crystal & symmetry & system & functional & mean bond length at the Pd site for 2-fold coordination [Å] \\
\hline
Y4PdPtAl2 & Pmm2 & 1 + 1 superlattice & DFT (r2SCAN) & 2.683 \\